Crystal & System & Theory & Remark & Initial-state O 1s binding-energy shift (relative to its element's mean in the defect-free film) [eV] & Initial-state O 1s binding-energy shift (relative to the same atom without the defect) [eV] \\
\hline
amorphous gallium-zinc oxide (2:1 Ga:Zn) & O atom (bonded to 3 Ga; 3.48 Å from the defect) at an O vacancy holding two H (charge +2; as one H on metal and a hydroxyl; the missing O was bonded to 2 Ga and 1 Zn; nearest metals Zn at 1.7 Å, Ga at 1.8 Å, Ga at 3.1 Å, Ga at 3.3 Å and Ga at 3.3 Å) & r2SCAN & not checked against measurements; a learned potential made the glass; includes a lasting rearrangement of the glass; without the cell's charged background, about 0.2 eV higher per unit of positive charge; with the core hole its sign may differ & 0.92 & 0.11 \\
amorphous indium-gallium oxide (1:1 In:Ga) & O atom (bonded to 2 In and 2 Ga; to 2 In and 1 Ga without the defect; 3.30 Å from the defect) at an O vacancy (charge 0; the missing O was bonded to 1 In and 2 Ga; nearest metals Ga at 1.4 Å, In at 1.9 Å, Ga at 2.2 Å, In at 3.6 Å and Ga at 3.7 Å) & r2SCAN & not checked against measurements; a learned potential made the glass; with the core hole its sign may differ & -0.37 & -0.17 \\
amorphous indium-gallium oxide (2:1 In:Ga) & O atom (bonded to 3 In and 1 Ga; 3.04 Å from the defect) at interstitial H (charge -1; as a hydroxyl; nearest metals In at 2.1 Å, In at 2.4 Å, In at 2.4 Å, In at 2.7 Å and In at 2.8 Å) & r2SCAN & not checked against measurements; a learned potential made the glass; the structure isn't a minimum in HSE06; it may ionize in a larger cell; metals trap two of the electrons, and in HSE06 such forms are almost never as stable as charge +1; without the cell's charged background, about 0.2 eV higher per unit of positive charge; with the core hole its sign may differ & 0.44 & -0.16 \\
amorphous In-Zn oxide (In:Zn = 5:1) & O atom (bonded to 3 In and 1 Zn; 3.57 Å from the defect) at interstitial H (charge +1; as a hydroxyl; nearest metals In at 2.6 Å, In at 2.6 Å, In at 2.6 Å, In at 2.8 Å and In at 3.4 Å) & r2SCAN & not checked against measurements; a learned potential made the glass; without the cell's charged background, about 0.2 eV higher per unit of positive charge; with the core hole its sign may differ & 0.28 & 0.25 \\
amorphous In-Ga-Zn oxide (In:Ga:Zn = 1:4:1) & O atom (bonded to 3 Ga; 2.73 Å from the defect) at an O vacancy (charge 0; the missing O was bonded to 3 Ga; nearest metals Ga at 1.4 Å, Ga at 1.7 Å, Ga at 2.0 Å, Ga at 3.3 Å and Ga at 3.7 Å) & r2SCAN & not checked against measurements; a learned potential made the glass; includes a lasting rearrangement of the glass; with the core hole its sign may differ & 0.49 & 0.89 \\
amorphous In$_{2}$O$_{3}$ (a-In$_{2}$O$_{3}$) & O atom (bonded to 4 In; 3.43 Å from the defect) at an O vacancy with one H 3.8 Å away (charge -1; as H on metal; the missing O was bonded to 3 In; the metals nearest to the vacant site are In at 1.8 Å, In at 1.9 Å, In at 2.2 Å, In at 3.5 Å and In at 3.5 Å) & r2SCAN & not checked against measurements; a learned potential made the glass; it may ionize in a larger cell; metals trap two of the electrons, and in HSE06 such forms are almost never as stable as charge +1; without the cell's charged background, about 0.2 eV higher per unit of positive charge; with the core hole its sign may differ & 0.10 & -0.13 \\
amorphous InGaZnO_x (In/Ga/Zn molar ratio 2/1/3) & O atom (bonded to 2 In, 1 Ga and 1 Zn; 2.76 Å from the defect) at an O vacancy (charge 0; the missing O was bonded to 2 In and 2 Zn; nearest metals In at 1.6 Å, Zn at 1.8 Å, In at 2.3 Å, Zn at 2.5 Å and Zn at 3.4 Å) & r2SCAN & not checked against measurements; a learned potential made the glass; with the core hole its sign may differ & 0.17 & 0.18 \\
amorphous In-Zn oxide (In:Zn = 2:1) & O atom (bonded to 1 In and 3 Zn; 2.71 Å from the defect) at an O vacancy holding two H (charge 0; as two H on metals; the missing O was bonded to 1 In and 2 Zn; nearest metals Zn at 2.0 Å, In at 2.1 Å, Zn at 2.3 Å, In at 3.4 Å and In at 3.4 Å) & r2SCAN & not checked against measurements; a learned potential made the glass; with the core hole its sign may differ & -0.28 & 0.06 \\
amorphous InGaZnO_x (In/Ga/Zn molar ratio 3/1/2) & O atom (bonded to 1 In and 2 Ga; 3.21 Å from the defect) at an O vacancy (charge 0; the missing O was bonded to 1 In and 2 Zn; nearest metals Zn at 1.7 Å, Zn at 1.8 Å, In at 1.8 Å, In at 3.2 Å and Ga at 3.5 Å) & r2SCAN & not checked against measurements; a learned potential made the glass; with the core hole its sign may differ & 0.76 & 0.02 \\
amorphous InGaZnO_x (In/Ga/Zn molar ratio 4/2/3) & O atom (bonded to 2 In, 1 Ga and 1 Zn; 3.98 Å from the defect) at an O vacancy (charge 0; the missing O was bonded to 2 In and 1 Zn; nearest metals In at 1.8 Å, Zn at 2.0 Å, In at 2.1 Å, In at 3.5 Å and Ga at 3.5 Å) & r2SCAN & not checked against measurements; a learned potential made the glass; with the core hole its sign may differ & 0.73 & 0.01 \\
amorphous InGaZnO_x (In/Ga/Zn molar ratio 2/3/1) & O atom (bonded to 2 In and 1 Ga; 2.76 Å from the defect) at an O vacancy holding one H (charge +1; as H on metal; the missing O was bonded to 2 In and 2 Ga; nearest metals In at 2.1 Å, Ga at 2.2 Å, Ga at 2.4 Å, In at 2.5 Å and Zn at 2.9 Å) & r2SCAN & not checked against measurements; a learned potential made the glass; without the cell's charged background, about 0.2 eV higher per unit of positive charge; with the core hole its sign may differ & -0.53 & 0.00 \\
InGaZnO$_{4}$ (amorphous, quench rate = 3 K/ps) & O atom (bonded to 2 In and 2 Ga; 3.26 Å from the defect) at interstitial H (charge +1; as a hydroxyl; nearest metals Ga at 2.4 Å, Zn at 2.5 Å, In at 2.9 Å, Zn at 3.0 Å and Ga at 3.3 Å) & r2SCAN & not checked against measurements; a learned potential made the glass; without the cell's charged background, about 0.2 eV higher per unit of positive charge; with the core hole its sign may differ & 0.84 & 0.12 \\
amorphous InGaZnO_x (In/Ga/Zn molar ratio 10/1/1) & O atom (bonded to 4 In; 3.43 Å from the defect) at an O vacancy (charge +2; the missing O was bonded to 3 In; nearest metals In at 1.8 Å, In at 2.4 Å, In at 2.5 Å, In at 3.2 Å and In at 3.3 Å) & r2SCAN & not checked against measurements; a learned potential made the glass; without the cell's charged background, about 0.2 eV higher per unit of positive charge; with the core hole its sign may differ & 0.53 & -0.12 \\
amorphous Ga-Zn oxide (Ga:Zn = 1:1) & O atom (bonded to 2 Ga and 1 Zn; 3.11 Å from the defect) at an O vacancy holding one H (charge +1; as H on metal; the missing O was bonded to 1 Ga and 2 Zn; nearest metals Zn at 2.0 Å, Ga at 2.1 Å, Zn at 2.3 Å, Ga at 2.9 Å and Ga at 3.2 Å) & r2SCAN & not checked against measurements; a learned potential made the glass; without the cell's charged background, about 0.2 eV higher per unit of positive charge; with the core hole its sign may differ & 0.15 & -0.04 \\
amorphous Ga$_{2}$O$_{3}$ (a-Ga$_{2}$O$_{3}$) & O atom (bonded to 3 Ga; 2.32 Å from the defect) at an O vacancy with one H 2.4 Å away (charge -1; as H on metal; the missing O was bonded to 4 Ga; the metals nearest to the vacant site are Ga at 1.2 Å, Ga at 1.5 Å, Ga at 3.2 Å, Ga at 3.4 Å and Ga at 3.4 Å) & r2SCAN & not checked against measurements; a learned potential made the glass; metals trap two of the electrons; without the cell's charged background, about 0.2 eV higher per unit of positive charge; with the core hole its sign may differ & 0.14 & -0.17 \\
amorphous InGaZnO_x (In/Ga/Zn molar ratio 5/1/3) & O atom (bonded to 2 In and 2 Zn; 3.48 Å from the defect) at interstitial H (charge -1; as a hydroxyl; nearest metals Ga at 2.3 Å, Zn at 2.4 Å, In at 2.7 Å, Zn at 2.8 Å and In at 2.9 Å) & r2SCAN & not checked against measurements; a learned potential made the glass; it may ionize in a larger cell; metals trap two of the electrons, and in HSE06 such forms are almost never as stable as charge +1; includes a lasting rearrangement of the glass; without the cell's charged background, about 0.2 eV higher per unit of positive charge; with the core hole its sign may differ & -0.31 & 0.00 \\
amorphous InGaZnO_x (In/Ga/Zn molar ratio 3/1/1) & O atom (bonded to 1 In, 1 Ga and 1 Zn; 3.11 Å from the defect) at an O vacancy holding one H (charge -1; as H on metal; the missing O was bonded to 2 In and 2 Zn; nearest metals Zn at 1.7 Å, Zn at 1.9 Å, In at 2.4 Å, Zn at 2.5 Å and Ga at 3.2 Å) & r2SCAN & not checked against measurements; a learned potential made the glass; it may ionize in a larger cell; metals trap two of the electrons, and in HSE06 such forms are almost never as stable as charge +1; includes a lasting rearrangement of the glass; without the cell's charged background, about 0.2 eV higher per unit of positive charge; with the core hole its sign may differ & 0.00 & 0.20 \\
amorphous InGaZnO_x (In/Ga/Zn molar ratio 2/1/2) & O atom (bonded to 3 In; 3.03 Å from the defect) at an O vacancy holding one H (charge +1; as H on metal; the missing O was bonded to 2 Ga and 1 Zn; nearest metals Ga at 1.7 Å, Zn at 2.1 Å, Ga at 2.8 Å, Zn at 2.9 Å and In at 3.4 Å) & r2SCAN & not checked against measurements; a learned potential made the glass; includes a lasting rearrangement of the glass; without the cell's charged background, about 0.2 eV higher per unit of positive charge; with the core hole its sign may differ & -0.13 & 0.36 \\
amorphous In-Zn oxide (In:Zn = 1:2) & O atom (bonded to 2 In and 1 Zn; 1.52 Å from the defect) at interstitial H (charge -1; as a hydroxyl; nearest metals Zn at 2.3 Å, Zn at 2.5 Å, In at 2.6 Å, In at 2.6 Å and In at 2.8 Å) & r2SCAN & not checked against measurements; a learned potential made the glass; it may ionize in a larger cell; metals trap two of the electrons, and in HSE06 such forms are almost never as stable as charge +1; includes a lasting rearrangement of the glass; without the cell's charged background, about 0.2 eV higher per unit of positive charge; with the core hole its sign may differ & -0.28 & 0.43 \\
amorphous gallium-zinc oxide (5:1 Ga:Zn) & O atom (bonded to 2 Ga and 1 Zn; 2.68 Å from the defect) at an O vacancy (charge +2; the missing O was bonded to 2 Ga and 2 Zn; nearest metals Ga at 2.2 Å, Ga at 2.4 Å, Zn at 2.5 Å, Zn at 2.8 Å and Ga at 3.4 Å) & r2SCAN & not checked against measurements; a learned potential made the glass; without the cell's charged background, about 0.2 eV higher per unit of positive charge; with the core hole its sign may differ & 0.39 & 0.86 \\
amorphous indium-gallium oxide (1:5 In:Ga) & O atom (bonded to 1 In and 2 Ga; 2.64 Å from the defect) at an O vacancy holding one H (charge +1; as H on metal; the missing O was bonded to 1 In and 2 Ga; nearest metals Ga at 1.7 Å, In at 2.1 Å, Ga at 2.3 Å, Ga at 3.2 Å and Ga at 3.4 Å) & r2SCAN & not checked against measurements; a learned potential made the glass; without the cell's charged background, about 0.2 eV higher per unit of positive charge; with the core hole its sign may differ & 0.64 & 0.10 \\
amorphous InGaZnO_x (In/Ga/Zn molar ratio 2/1/1) & O atom (bonded to 4 In; 3.41 Å from the defect) at an O vacancy holding one H (charge -1; as H on metal; the missing O was bonded to 1 In, 2 Ga and 1 Zn; nearest metals Ga at 1.6 Å, Ga at 1.6 Å, Zn at 2.1 Å, In at 2.1 Å and In at 3.7 Å) & r2SCAN & not checked against measurements; a learned potential made the glass; it may ionize in a larger cell; metals trap two of the electrons, and in HSE06 such forms are almost never as stable as charge +1; without the cell's charged background, about 0.2 eV higher per unit of positive charge; with the core hole its sign may differ & 0.08 & 0.09 \\
amorphous indium-zinc oxide (1:3 In:Zn) & O atom (bonded to 1 In and 3 Zn; 3.21 Å from the defect) at an O vacancy holding one H (charge -1; as H on metal; the missing O was bonded to 1 In and 3 Zn; nearest metals Zn at 1.9 Å, Zn at 2.1 Å, Zn at 2.1 Å, In at 2.2 Å and Zn at 3.1 Å) & r2SCAN & not checked against measurements; a learned potential made the glass; it may ionize in a larger cell; metals trap two of the electrons, and in HSE06 such forms are almost never as stable as charge +1; without the cell's charged background, about 0.2 eV higher per unit of positive charge; with the core hole its sign may differ & 0.12 & -0.09 \\
amorphous In-Ga-Zn oxide (In:Ga:Zn = 1:2:1) & O atom (bonded to 1 In and 2 Ga; 2.49 Å from the defect) at an O vacancy with one H 3.9 Å away (charge -1; as H on metal; the missing O was bonded to 1 In, 2 Ga and 1 Zn; the metals nearest to the vacant site are Ga at 1.8 Å, In at 2.0 Å, In at 2.2 Å, Zn at 2.5 Å and In at 3.2 Å) & r2SCAN & not checked against measurements; a learned potential made the glass; the structure isn't a minimum in HSE06; metals trap two of the electrons, and in HSE06 such forms are almost never as stable as charge +1; without the cell's charged background, about 0.2 eV higher per unit of positive charge; with the core hole its sign may differ & -0.56 & -0.21 \\
amorphous InGaZnO_x (In/Ga/Zn molar ratio 1/1/2) & O atom (bonded to 3 Zn; to 1 In and 3 Zn without the defect; 2.92 Å from the defect) at interstitial H (charge -1; as H on metal; nearest metals Zn at 1.6 Å, In at 1.9 Å, Ga at 2.5 Å, Ga at 3.0 Å and Ga at 3.4 Å) & r2SCAN & not checked against measurements; a learned potential made the glass; usually not the lowest form at this charge; includes a lasting rearrangement of the glass; without the cell's charged background, about 0.2 eV higher per unit of positive charge; with the core hole its sign may differ & -0.59 & -0.31 \\
amorphous indium-zinc oxide (1:1 In:Zn) & O atom (bonded to 1 In and 3 Zn; 2.96 Å from the defect) at an O vacancy holding one H (charge -1; as H on metal; the missing O was bonded to 1 In and 2 Zn; nearest metals Zn at 1.7 Å, Zn at 1.9 Å, In at 2.1 Å, Zn at 3.3 Å and Zn at 3.5 Å) & r2SCAN & not checked against measurements; a learned potential made the glass; it may ionize in a larger cell; metals trap two of the electrons, and in HSE06 such forms are almost never as stable as charge +1; without the cell's charged background, about 0.2 eV higher per unit of positive charge; with the core hole its sign may differ & 0.30 & 0.39 \\
amorphous indium-gallium oxide (1:2 In:Ga) & O atom (bonded to 1 In and 2 Ga; 2.90 Å from the defect) at interstitial H (charge +1; as a hydroxyl; nearest metals Ga at 2.3 Å, Ga at 2.4 Å, In at 2.5 Å, Ga at 3.0 Å and In at 3.0 Å) & r2SCAN & not checked against measurements; a learned potential made the glass; without the cell's charged background, about 0.2 eV higher per unit of positive charge; with the core hole its sign may differ & -0.42 & 0.18 \\
amorphous indium-gallium oxide (3:1 In:Ga) & O atom (neighbours In at 2.11 Å (which has 5 O), In at 2.23 Å (5 O), In at 2.25 Å (6 O), In at 2.30 Å (6 O); 3.38 Å from the defect) at an O vacancy holding one H (charge +1; as H on metal; the missing O was bonded to 4 In; nearest metals In at 2.2 Å, In at 2.3 Å, In at 2.3 Å, In at 2.4 Å and In at 3.6 Å) & r2SCAN & not checked against measurements; a learned potential made the glass; without the cell's charged background, about 0.2 eV higher per unit of positive charge; with the core hole its sign may differ & 0.46 & 0.55 \\
amorphous InGaZnO_x (In/Ga/Zn molar ratio 4/1/1) & O atom (bonded to 2 In and 1 Ga; 3.97 Å from the defect) at an O vacancy (charge +2; the missing O was bonded to 2 In and 1 Ga; nearest metals In at 2.0 Å, Ga at 2.1 Å, In at 2.7 Å, Zn at 3.1 Å and Ga at 3.1 Å) & r2SCAN & not checked against measurements; a learned potential made the glass; without the cell's charged background, about 0.2 eV higher per unit of positive charge; with the core hole its sign may differ & -0.35 & -0.16 \\
amorphous InGaZnO_x (In/Ga/Zn molar ratio 3/2/1) & O atom (bonded to 2 Ga and 2 Zn; 3.28 Å from the defect) at interstitial H (charge -1; as H on metal; nearest metals Zn at 1.7 Å, In at 1.8 Å, In at 2.6 Å, In at 3.3 Å and Ga at 3.7 Å) & r2SCAN & not checked against measurements; a learned potential made the glass; usually not the lowest form at this charge; without the cell's charged background, about 0.2 eV higher per unit of positive charge; with the core hole its sign may differ & 0.26 & 0.34 \\
amorphous gallium-zinc oxide (1:5 Ga:Zn) & O atom (bonded to 3 Zn; to 4 Zn without the defect; 2.69 Å from the defect) at an O vacancy (charge 0; the missing O was bonded to 4 Zn; nearest metals Zn at 1.6 Å, Zn at 1.7 Å, Zn at 1.9 Å, Zn at 2.4 Å and Zn at 3.1 Å) & r2SCAN & not checked against measurements; a learned potential made the glass; with the core hole its sign may differ & -0.14 & -0.30 \\
amorphous In-Zn oxide (In:Zn = 1:5) & O atom (bonded to 4 Zn; 2.53 Å from the defect) at an O vacancy (charge +2; the missing O was bonded to 1 In and 2 Zn; nearest metals In at 2.1 Å, Zn at 2.3 Å, Zn at 2.4 Å, Zn at 3.1 Å and Zn at 3.1 Å) & r2SCAN & not checked against measurements; a learned potential made the glass; without the cell's charged background, about 0.2 eV higher per unit of positive charge; with the core hole its sign may differ & 0.18 & 0.13 \\